DFT results

wurtzite GaN (P63mc), Li on Ga's site next to interstitial Li, charge +1, spin 1, about Cs symmetry, nucleus: N with 3 Ga at 1.94 to 1.98 Å and 1 Li at 1.96 Å, with the most spin, mean of 2 alike
functional: HSE06 hybrid DFT
isotropic ¹⁴N hyperfine coupling a: 12.6 MHz
axial ¹⁴N hyperfine coupling b (A∥ = a + 2b): 18.0 MHz
quadrupole coupling eQVzz/h of ¹⁴N: 4.34 MHz
field-gradient asymmetry η: 0.05
net spin on the atom (in its Voronoi cell): 0.764 electrons
net s spin on the atom (in its PAW sphere): 0.019 electrons

β-Si₃N₄, point defect Irᵢ, charge 0, spin 1/2, about C1 symmetry, nucleus: N with 3 Si at 1.73 to 1.74 Å, 3.18 Å from the atom with the most spin
functional: DD-PBE0 on HSE06 geometries
isotropic ¹⁴N hyperfine coupling a: 1.90 MHz
axial ¹⁴N hyperfine coupling b (A∥ = a + 2b): 0.61 MHz
quadrupole coupling eQVzz/h of ¹⁴N: -2.35 MHz
net spin on the atom (in its Voronoi cell): 0.013 electrons

wurtzite AlN, Hf_Al–Hf_Al pair, charge -1, spin 1/2, about Cs symmetry, nucleus: N with 2 Al at 1.77 to 1.83 Å and 2 Hf at 2.09 Å, 2.09 Å from the atom with the most spin
functional: HSE06 hybrid DFT
isotropic ¹⁴N hyperfine coupling a: 1.26 MHz
axial ¹⁴N hyperfine coupling b (A∥ = a + 2b): 1.96 MHz
net spin on the atom (in its Voronoi cell): 0.055 electrons
net s spin on the atom (in its PAW sphere): 0.001 electrons
net p spin on the atom (in its PAW sphere): 0.018 electrons

cubic Y2O3 (Ia-3), N on O's site next to N on O's site, charge -1, spin 1/2, about C2 symmetry, nucleus: N with 4 Y at 2.25 to 2.35 Å, part of the defect and with the most spin, mean of 2 alike
functional: DD-PBE0 on HSE06 geometries
remark: this charge is never the stable one
isotropic ¹⁴N hyperfine coupling a: 18.7 MHz
axial ¹⁴N hyperfine coupling b (A∥ = a + 2b): 21.8 MHz
quadrupole coupling eQVzz/h of ¹⁴N: 3.73 MHz
net spin on the atom (in its Voronoi cell): 0.476 electrons

h-BN, point defect B_N, at the measured lattice, charge -1, spin 1/2, about C3v symmetry, nucleus: N with 3 B at 1.44 to 1.45 Å, 4.08 Å from the atom with the most spin, mean of 3 alike
functional: PBEsol on HSE06 geometries
isotropic ¹⁴N hyperfine coupling a: 0.32 MHz
axial ¹⁴N hyperfine coupling b (A∥ = a + 2b): 0.21 MHz
quadrupole coupling eQVzz/h of ¹⁴N: 0.10 MHz
net spin on the atom (in its Voronoi cell): 0.004 electrons

4H-SiC (P63mc), N on C's site next to S on C's site, 4H polytype, charge 0, spin 1/2, on the hexagonal site of C and the quasi-cubic site of C, about Cs symmetry, nucleus: N with 4 Si at 1.82 to 2.03 Å, part of the defect, 5.2 Å from the atom with the most spin
functional: DD-PBE0 on HSE06 geometries
remark: probably depends on the cell's size
isotropic ¹⁴N hyperfine coupling a: 0.49 MHz
axial ¹⁴N hyperfine coupling b (A∥ = a + 2b): 0.20 MHz
quadrupole coupling eQVzz/h of ¹⁴N: -0.88 MHz
net spin on the atom (in its Voronoi cell): 0.003 electrons

Si2N2O (Cmc21), Sc on Si's site, charge 0, spin 1/2, about C1 symmetry, nucleus: N with 2 Si at 1.66 to 1.68 Å and 1 Sc at 1.99 Å, 3.04 Å from the atom with the most spin
functional: r²SCAN on HSE06 geometries
remark: in a test radical the isotropic part was over 25% off the all-electron value
isotropic ¹⁴N hyperfine coupling a: 7.01 MHz
axial ¹⁴N hyperfine coupling b (A∥ = a + 2b): 3.05 MHz

zinc-blende GaAs (F-43m), N on As's site next to O on As's site, charge 0, spin 1/2, about Cs symmetry, nucleus: N with 4 Ga at 2.03 to 2.07 Å, part of the defect, 2.07 Å from the atom with the most spin
functional: DD-PBE0 on HSE06 geometries
remark: this charge is never the stable one
isotropic ¹⁴N hyperfine coupling a: 33.5 MHz
axial ¹⁴N hyperfine coupling b (A∥ = a + 2b): 3.52 MHz
quadrupole coupling eQVzz/h of ¹⁴N: -0.33 MHz
net spin on the atom (in its Voronoi cell): 0.083 electrons